compound & symmetry & functional & result \\
\hline
Pd$_{7}$In$_{2}$Ga$_{2}$ & #2 & r²SCAN & ⟨V$_{Bader}$⟩(Pd) 17.3 Å3; ⟨V$_{Bader}$⟩(In) 16.1 Å3; ⟨V$_{Bader}$⟩(Ga) 11.9 Å3 \\
RhPtBi$_{6}$ & #12 & r²SCAN+rVV10 & ⟨V$_{Bader}$⟩(Rh) 20.8 Å3; ⟨V$_{Bader}$⟩(Pt) 24.6 Å3; ⟨V$_{Bader}$⟩(Bi) 30.8 Å3 \\
C$_{5}$H$_{12}$N$_{2}$O & #14 & r²SCAN+rVV10 & ⟨V$_{Bader}$⟩(C) 7.5 Å3; ⟨V$_{Bader}$⟩(H) 6.0 Å3; ⟨V$_{Bader}$⟩(O) 17.1 Å3; ⟨V$_{Bader}$⟩(N) 14.9 Å3 \\
Ba₂US₆ & #137 & r²SCAN+rVV10 & ⟨V$_{Bader}$⟩(Ba) 26.1 Å3; ⟨V$_{Bader}$⟩(U) 18.4 Å3; ⟨V$_{Bader}$⟩(S) 27.1 Å3 \\
PbY$_{5}$Te$_{4}$ & #87 & r²SCAN+rVV10 & ⟨V$_{Bader}$⟩(Pb) 43.1 Å3; ⟨V$_{Bader}$⟩(Y) 17.3 Å3; ⟨V$_{Bader}$⟩(Te) 41.0 Å3 \\
Tl₂UCl₅F & #8 & r²SCAN+rVV10 & ⟨V$_{Bader}$⟩(Tl) 31.6 Å3; ⟨V$_{Bader}$⟩(U) 18.3 Å3; ⟨V$_{Bader}$⟩(Cl) 30.3 Å3; ⟨V$_{Bader}$⟩(F) 18.2 Å3 \\
SrMg5Cu2 & Immm & r²SCAN & ⟨V$_{Bader}$⟩(Sr) 22.2 Å3; ⟨V$_{Bader}$⟩(Mg) 12.8 Å3; ⟨V$_{Bader}$⟩(Cu) 47.5 Å3 \\
Zn$_{2}$(BO$_{3}$)Br & #167 & r²SCAN & ⟨V$_{Bader}$⟩(Zn) 11.6 Å3; ⟨V$_{Bader}$⟩(B) 1.7 Å3; ⟨V$_{Bader}$⟩(O) 16.6 Å3; ⟨V$_{Bader}$⟩(Br) 43.0 Å3 \\
Y$_{4}$GaTeSe$_{2}$ & #10 & r²SCAN+rVV10 & ⟨V$_{Bader}$⟩(Y) 16.6 Å3; ⟨V$_{Bader}$⟩(Ga) 34.6 Å3; ⟨V$_{Bader}$⟩(Te) 38.2 Å3; ⟨V$_{Bader}$⟩(Se) 32.9 Å3 \\
C$_{9}$H$_{7}$BrO$_{2}$ & #1 & r²SCAN+rVV10 & ⟨V$_{Bader}$⟩(C) 8.7 Å3; ⟨V$_{Bader}$⟩(H) 5.8 Å3; ⟨V$_{Bader}$⟩(O) 17.8 Å3; ⟨V$_{Bader}$⟩(Br) 32.8 Å3 \\
Sc$_{3}$NbNi$_{8}$ & #160 & r²SCAN & ⟨V$_{Bader}$⟩(Sc) 10.5 Å3; ⟨V$_{Bader}$⟩(Nb) 15.3 Å3; ⟨V$_{Bader}$⟩(Ni) 14.0 Å3 \\
Tb16B4Br23 & C2/m & r²SCAN+rVV10 & ⟨V$_{Bader}$⟩(Tb) 17.7 Å3; ⟨V$_{Bader}$⟩(B) 23.2 Å3; ⟨V$_{Bader}$⟩(Br) 35.9 Å3 \\
Cu$_{3}$CoS$_{4}$ & #215 & r²SCAN & ⟨V$_{Bader}$⟩(Cu) 12.6 Å3; ⟨V$_{Bader}$⟩(Co) 10.4 Å3; ⟨V$_{Bader}$⟩(S) 24.7 Å3 \\
BaScO2F & P4/mmm & r²SCAN & ⟨V$_{Bader}$⟩(Ba) 22.7 Å3; ⟨V$_{Bader}$⟩(Sc) 8.2 Å3; ⟨V$_{Bader}$⟩(O) 14.6 Å3; ⟨V$_{Bader}$⟩(F) 12.0 Å3 \\
Y$_{12}$ZrIn$_{3}$ & #123 & r²SCAN & ⟨V$_{Bader}$⟩(Y) 24.0 Å3; ⟨V$_{Bader}$⟩(Zr) 47.6 Å3; ⟨V$_{Bader}$⟩(In) 44.5 Å3 \\
ZrOSe & #129 & r²SCAN & ⟨V$_{Bader}$⟩(Zr) 11.3 Å3; ⟨V$_{Bader}$⟩(O) 10.6 Å3; ⟨V$_{Bader}$⟩(Se) 23.2 Å3 \\
Ca$_{2}$PtCu$_{3}$Ge$_{4}$ & #115 & r²SCAN & ⟨V$_{Bader}$⟩(Ca) 13.6 Å3; ⟨V$_{Bader}$⟩(Pt) 23.5 Å3; ⟨V$_{Bader}$⟩(Cu) 15.6 Å3; ⟨V$_{Bader}$⟩(Ge) 19.8 Å3 \\
K$_{2}$ReO$_{4}$ & #12 & r²SCAN & ⟨V$_{Bader}$⟩(K) 19.7 Å3; ⟨V$_{Bader}$⟩(Re) 14.5 Å3; ⟨V$_{Bader}$⟩(O) 18.3 Å3 \\
C7H8Cl2O4 & C2 & r²SCAN+rVV10 & ⟨V$_{Bader}$⟩(C) 7.1 Å3; ⟨V$_{Bader}$⟩(H) 6.3 Å3; ⟨V$_{Bader}$⟩(O) 15.9 Å3; ⟨V$_{Bader}$⟩(Cl) 30.2 Å3 \\
Sm2NBr2Cl & C2/m & r²SCAN+rVV10 & ⟨V$_{Bader}$⟩(Sm) 17.5 Å3; ⟨V$_{Bader}$⟩(N) 17.7 Å3; ⟨V$_{Bader}$⟩(Br) 34.6 Å3; ⟨V$_{Bader}$⟩(Cl) 26.8 Å3 \\
Ba$_{2}$Rh$_{3}$AgSn$_{4}$ & #115 & r²SCAN & ⟨V$_{Bader}$⟩(Ba) 25.7 Å3; ⟨V$_{Bader}$⟩(Rh) 24.3 Å3; ⟨V$_{Bader}$⟩(Ag) 22.0 Å3; ⟨V$_{Bader}$⟩(Sn) 23.7 Å3 \\
Pd$_{3}$In$_{2}$Sb$_{2}$ & #14 & r²SCAN & ⟨V$_{Bader}$⟩(Pd) 20.1 Å3; ⟨V$_{Bader}$⟩(In) 20.6 Å3; ⟨V$_{Bader}$⟩(Sb) 26.0 Å3 \\
AgVCl6 & R-3 & r²SCAN & ⟨V$_{Bader}$⟩(Ag) 18.1 Å3; ⟨V$_{Bader}$⟩(V) 7.9 Å3; ⟨V$_{Bader}$⟩(Cl) 26.0 Å3 \\
Ca$_{3}$Ti$_{2}$O$_{7}$ & #63 & r²SCAN & ⟨V$_{Bader}$⟩(Ca) 11.8 Å3; ⟨V$_{Bader}$⟩(Ti) 6.6 Å3; ⟨V$_{Bader}$⟩(O) 13.4 Å3 \\
Mg$_{2}$NiRh$_{2}$PdZn$_{2}$ & #115 & r²SCAN & ⟨V$_{Bader}$⟩(Mg) 5.0 Å3; ⟨V$_{Bader}$⟩(Ni) 15.5 Å3; ⟨V$_{Bader}$⟩(Rh) 20.4 Å3; ⟨V$_{Bader}$⟩(Pd) 19.1 Å3; ⟨V$_{Bader}$⟩(Zn) 12.2 Å3 \\
Zr$_{6}$Ru$_{5}$Pd & #71 & r²SCAN & ⟨V$_{Bader}$⟩(Zr) 13.3 Å3; ⟨V$_{Bader}$⟩(Ru) 21.9 Å3; ⟨V$_{Bader}$⟩(Pd) 20.7 Å3 \\
LiSrMgAu2 & I-4m2 & r²SCAN & ⟨V$_{Bader}$⟩(Li) 3.7 Å3; ⟨V$_{Bader}$⟩(Sr) 19.7 Å3; ⟨V$_{Bader}$⟩(Mg) 8.4 Å3; ⟨V$_{Bader}$⟩(Au) 40.7 Å3 \\
Li$_{3}$Ni$_{2}$PtO$_{6}$ & #12 & r²SCAN+U & ⟨V$_{Bader}$⟩(Li) 3.0 Å3; ⟨V$_{Bader}$⟩(Ni) 8.3 Å3; ⟨V$_{Bader}$⟩(Pt) 11.7 Å3; ⟨V$_{Bader}$⟩(O) 11.9 Å3 \\
PuCl$_{4}$ & #65 & r²SCAN+rVV10 & ⟨V$_{Bader}$⟩(Pu) 18.4 Å3; ⟨V$_{Bader}$⟩(Cl) 31.0 Å3 \\
PtCuZn$_{2}$ & #123 & r²SCAN & ⟨V$_{Bader}$⟩(Pt) 19.2 Å3; ⟨V$_{Bader}$⟩(Cu) 11.9 Å3; ⟨V$_{Bader}$⟩(Zn) 11.2 Å3 \\
clinoenstatite-type MgGeO$_{3}$ & - & r²SCAN & ⟨V$_{Bader}$⟩(Mg) 4.7 Å3; ⟨V$_{Bader}$⟩(Ge) 7.7 Å3; ⟨V$_{Bader}$⟩(O) 14.0 Å3 \\
ZnIn$_{2}$GaSn$_{2}$ & #72 & r²SCAN & ⟨V$_{Bader}$⟩(Zn) 17.9 Å3; ⟨V$_{Bader}$⟩(In) 26.9 Å3; ⟨V$_{Bader}$⟩(Ga) 20.5 Å3; ⟨V$_{Bader}$⟩(Sn) 27.7 Å3 \\